| compound | symmetry | system | theory | electronic DOS in a window of about ±0.2 eV centered on the Fermi energy [states/eV per atom] |
|---|---|---|---|---|
| AuSn4 | I41/a | (110) surface, 8.8 Å film | DFT-LDA | 0.434 |